First-principles data

Q: What does r2SCAN+rVV10, from the optical spectrum give for tetragonal aluminum hafnium sulfide AlHf3S6 in I4_1/amd?
A: The conduction-electron plasma energy is 2.13 eV.